| Formula | Space group | System | Theory | Remark | ⁶⁷Zn HFC tensor eigenvalue of least magnitude [MHz] | ⁶⁷Zn HFC tensor eigenvalue of intermediate magnitude [MHz] | Principal component of A(⁶⁷Zn) with the largest absolute value [MHz] |
|---|---|---|---|---|---|---|---|
| wurtzite ZnO | P63mc | C on O's site, charge +1, spin 3/2, about C3v symmetry, nucleus: Zn with 4 O at 1.96 to 1.98 Å, 3.8 Å from the atom with the most spin, mean of 3 alike | HSE06 hybrid DFT | this charge is never the stable one; the isotropic part lacks core polarization | -0.60 | -0.79 | -0.80 |
| IGZO | P2/m | N incorporated on the O sublattice, Ga and Zn ordered in rows, charge 0, spin 1/2, on the O site with 2 Ga and 2 Zn at a mean 2.03 Å, about Cs symmetry, nucleus: Zn with 1 N at 1.98 Å and 3 O at 1.98 to 2.00 Å, 1.98 Å from the atom with the most spin | HSE06 hybrid DFT | the isotropic part lacks core polarization | -21.2 | -22.6 | -26.1 |